| crystal | case | method | remark | r(F-C) at the TS, bond broken [Å] | lower bound for the TS imaginary mode (magnitude) [cm^-1] |
|---|---|---|---|---|---|
| clean amorphous HfO2 surface | etch step CH3F(g) → CH3 (on 1 O) + F (on 1 Hf) (CH3F breaking its C-F bond), 1.19 nm² cell | r2SCAN+rVV10 | one patch of a glass that a learned potential made | 1.96 | 467 |